At the r2SCAN-D4//PBE0-D3(BJ) level, the gas-phase reaction P(NHtBu)3 → P(NH2)(NHtBu)2 + Me2C=CH2 (remark: not checked against measurements) shows a ΔH‡ (298 K), one step of 272.6 kJ mol⁻¹.

At the ωB97M-V//PBE0-D3(BJ) level, the gas-phase reaction RhHBr2 → RhBr + HBr (remark: not checked against measurements; the saddle lies below the separated products; the functionals disagree widely; a ground state's spin is unsure; spin-contaminated; the program warned about an electronic state; the products need a change of spin) shows a ΔH‡ (298 K), one step of 80.7 kJ mol⁻¹, a ΔG^‡ for one step at 298 K, 1 bar of 81 kJ mol⁻¹, a ΔG^‡ for one step at 500 K, 1 bar of 81 kJ mol⁻¹ and a ΔG^‡ for one step at 700 K, 1 bar of 80 kJ mol⁻¹.

At the CCSD(T)//PBE0-D3(BJ) level, the gas-phase reaction W(OMe)6 + H2O → W(OH)(OMe)5 + MeOH (remark: not checked against measurements; the barrier from the reactants' complex may be much higher) shows a single-step enthalpy of the transition state relative to separated reactants at 298 K of 59.7 kJ mol⁻¹.

At the PBE0-D3(BJ)//ωB97X-D3(BJ) level, the bimolecular gas-phase exchange NbI₅ + SiH₂Cl₂ → NbClI₄ + SiH₂ClI (remark: not checked against measurements) shows a ΔH‡ (298 K, singlet path, vs. separated reactants) of 61.7 kJ mol⁻¹.

According to PBE0-D3(BJ), the gas-phase reaction Cu(NEt2) → Cu(NHEt) + C2H4 (remark: not checked against measurements) has a ΔH‡ (298 K), one step of 211.6 kJ mol⁻¹ and a one-step activation entropy at 298 K and 1 bar of 1 J/(mol K).

According to CCSD(T)//ωB97X-D3(BJ), the gas-phase silylation SnCl4 + SiH2Cl2 → Sn(SiHCl2)Cl3 + HCl (remark: not checked against measurements; its basis overbinds saddles with such heavy atoms, so the barrier is probably too low) has a ΔH‡ (298 K, singlet path, vs. separated reactants) of 219.7 kJ mol⁻¹.

At the ωB97M-V//PBE0-D3(BJ) level, the gas-phase reaction SiF3(NHtBu) → SiF3(NH2) + Me2C=CH2 (remark: not checked against measurements) shows a ΔH‡ (298 K), one step of 279.3 kJ mol⁻¹, a ΔG^‡ for one step at 298 K, 1 bar of 277 kJ mol⁻¹, a ΔG^‡ for one step at 500 K, 1 bar of 275 kJ mol⁻¹ and a ΔG^‡ for one step at 700 K, 1 bar of 274 kJ mol⁻¹.

According to ωB97M(2)//PBE0-D3(BJ), the gas-phase reaction NiI2 + H2 → NiHI + HI (remark: not checked against measurements; the saddle lies below the separated products; oxidative addition wasn't searched) has a single-step enthalpy of the transition state relative to separated reactants at 298 K of 134.8 kJ mol⁻¹.

At the PW6B95-D3(BJ)//ωB97X-D3(BJ) level, the gas-phase silylation reaction MoCl₅ + SiHCl₃ → Mo(SiCl₃)Cl₄ + HCl (remark: not checked against measurements) shows an activation enthalpy at 298 K relative to the separated reactants on the doublet surface of 97.1 kJ mol⁻¹.

According to ωB97M(2)//ωB97M-V, the gas-phase reaction BH2(vinyl) → BH3 + C2H2 (remark: not checked against measurements; the saddle lies below the separated products) has a ΔH‡ (298 K), one step of 175.4 kJ mol⁻¹.

At the ωB97M(2)//PBE0-D3(BJ) level, the gas-phase reaction GaH3 + HF → GaH2F + H2 (remark: not checked against measurements; the barrier from the reactants' complex may be much higher) shows a single-step enthalpy of the transition state relative to separated reactants at 298 K of 18.7 kJ mol⁻¹.

According to ωB97M(2)//PBE0-D3(BJ), the gas-phase reaction tmeda → CH3N(CH3)CHCH2 + HN(CH3)2 (tmeda: tetramethylethylenediamine) (remark: the same calculation in ωB97M-V missed its lab check on main-group barriers) has an enthalpy of activation at 298 K for a single step of 259.4 kJ mol⁻¹.

According to ωB97M-V//ωB97X-D3(BJ), the homogeneous gas-phase protolytic reaction between Al(CH₃)₃ and H₂O₂ producing Al(CH₃)₂(OOH) and CH₄ (remark: this method missed its lab check on activation energies) has a ΔH‡ (298 K, singlet path, vs. separated reactants) of -9.9 kJ mol⁻¹.

According to r2SCAN+rVV10//PBE0-D3(BJ), the gas-phase reaction SiH2F2 → SiHF + HF (remark: the same calculation in ωB97M-V missed its lab check on main-group barriers; the saddle lies below the separated products) has an enthalpy of activation at 298 K for a single step of 361.9 kJ mol⁻¹.

At the RPBE//PBE0-D3(BJ) level, the gas-phase reaction CH3NCHC(CH2)OH → CH2CCHNCH2 + H2O (remark: the same calculation in ωB97M-V missed its lab check on main-group barriers) shows an enthalpy of activation at 298 K for a single step of 313.9 kJ mol⁻¹.

At the ωB97M(2)//PBE0-D3(BJ) level, the gas-phase reaction Ta(iPr)F4 → TaHF4 + propene (remark: not checked against measurements) shows a ΔH‡ (298 K), one step of 136.6 kJ mol⁻¹.

At the CCSD(T)//PBE0-D3(BJ) level, the gas-phase reaction RuI3 + NH3 → RuI2(NH2) + HI (remark: not checked against measurements; the saddle lies below the separated products; the program warned about an electronic state; the products need a change of spin; the barrier from the reactants' complex may be much higher) shows a single-step enthalpy of the transition state relative to separated reactants at 298 K of 64.0 kJ mol⁻¹.

According to ωB97M(2)//PBE0-D3(BJ), the gas-phase reaction Al(iPr-amd)I2 → AlHI2 + CH3CH(CH3)NC(CH3)NC(CH3)CH3 (iPr-amd: N,N'-diisopropylacetamidinate) (remark: the same calculation in ωB97M-V missed its lab check on main-group barriers; the saddle lies below the separated products; a bond opens before this saddle, over an unknown barrier) has an enthalpy of activation at 298 K for a single step of 191.1 kJ mol⁻¹.

According to ωB97M-V//PBE0-D3(BJ), the gas-phase reaction SiH2(NMe2)2 + H2O → SiH(NMe2)2(OH) + H2 (remark: not checked against measurements; the barrier from the reactants' complex may be much higher) has a single-step enthalpy of the transition state relative to separated reactants at 298 K of 117.8 kJ mol⁻¹, a Δ‡G (one step, 298 K, 1 bar, from separated reactants) of 165 kJ mol⁻¹, a Δ‡G (one step, 500 K, 1 bar, from separated reactants) of 198 kJ mol⁻¹ and a Δ‡G (one step, 700 K, 1 bar, from separated reactants) of 231 kJ mol⁻¹.

At the r2SCAN+rVV10//PBE0-D3(BJ) level, the gas-phase reaction SiH2Br2 → SiBr2 + H2 (remark: the same calculation in ωB97M-V missed its lab check on main-group barriers) shows an enthalpy of activation at 298 K for a single step of 273.3 kJ mol⁻¹.

At the r2SCAN-D4//PBE0-D3(BJ) level, the gas-phase reaction NiCp2 + HF → NiCpF + CpH (remark: not checked against measurements; the saddle lies below the separated products; the barrier from the reactants' complex may be much higher) shows a single-step enthalpy of the transition state relative to separated reactants at 298 K of 50.1 kJ mol⁻¹.

According to PBE0-D3(BJ), the gas-phase reaction Mo(NEtMe)5 → MoH(NEtMe)4 + MeN=CHMe (remark: not checked against measurements) has a ΔH‡ (298 K), one step of 127.5 kJ mol⁻¹ and a one-step activation entropy at 298 K and 1 bar of -20 J/(mol K).

At the ωB97M-V//PBE0-D3(BJ) level, the gas-phase reaction CH3NC(CH3)NCH2 → CH3NCCH2 + CH2NH (remark: this method missed its lab check on main-group barriers) shows an enthalpy of activation at 298 K for a single step of 311.4 kJ mol⁻¹.

At the CCSD(T)//PBE0-D3(BJ) level, the gas-phase reaction Zn(NHMe)2 → ZnH(NHMe) + HN=CH2 (remark: not checked against measurements) shows a ΔH‡ (298 K), one step of 175.9 kJ mol⁻¹.

According to r2SCAN-D4//ωB97X-D3(BJ), the bimolecular gas-phase exchange SiHCl₃ + AlI₃ → SiHCl₂I + AlClI₂ (remark: not checked against measurements) has a ΔH‡ (298 K, singlet path, vs. separated reactants) of 55.1 kJ mol⁻¹.

According to CCSD(T)//PBE0-D3(BJ), the gas-phase reaction AlCl2(OEt) → AlCl2(OH) + C2H4 (remark: not checked against measurements) has a ΔH‡ (298 K), one step of 263.9 kJ mol⁻¹.

According to CCSD(T)//PBE0-D3(BJ), the gas-phase reaction Ti(OMe)4 + H2S → Ti(OMe)3(SH) + MeOH (remark: not checked against measurements; the saddle lies below the separated products; the barrier from the reactants' complex may be much higher) has a single-step enthalpy of the transition state relative to separated reactants at 298 K of 25.9 kJ mol⁻¹.

According to ωB97M-V//PBE0-D3(BJ), the gas-phase reaction Rh(C5Me5)(CO)2 + NH3 → Rh(NH2)(CO)2 + C5Me5H (remark: not checked against measurements; the saddle lies below the separated products; the barrier from the reactants' complex may be much higher) has a single-step enthalpy of the transition state relative to separated reactants at 298 K of 148.5 kJ mol⁻¹, a Δ‡G (one step, 298 K, 1 bar, from separated reactants) of 195 kJ mol⁻¹, a Δ‡G (one step, 500 K, 1 bar, from separated reactants) of 228 kJ mol⁻¹ and a Δ‡G (one step, 700 K, 1 bar, from separated reactants) of 261 kJ mol⁻¹.

According to PBE0-D3(BJ)//ωB97X-D3(BJ), the bimolecular gas-phase exchange WCl₅ + SiH₂Cl₂ → WHCl₄ + SiHCl₃ (remark: not checked against measurements; strong spin-orbit coupling is left out) has an activation enthalpy at 298 K relative to the separated reactants on the doublet surface of 44.1 kJ mol⁻¹.

At the CCSD(T)//PBE0-D3(BJ) level, the gas-phase reaction TiCp2Me2 + SiH4 → TiCp2HMe + SiH3Me (remark: not checked against measurements) shows a single-step enthalpy of the transition state relative to separated reactants at 298 K of 109.8 kJ mol⁻¹.

According to PBE0-D3(BJ), the gas-phase reaction SiH3(NiPr2) → SiH3(NHiPr) + propene (remark: not checked against measurements) has a ΔH‡ (298 K), one step of 277.8 kJ mol⁻¹ and a one-step activation entropy at 298 K and 1 bar of -3 J/(mol K).

According to r2SCAN+rVV10//PBE0-D3(BJ), the gas-phase reaction AlH2I → AlI + H2 (remark: the same calculation in ωB97M-V missed its lab check on main-group barriers) has an enthalpy of activation at 298 K for a single step of 275.8 kJ mol⁻¹.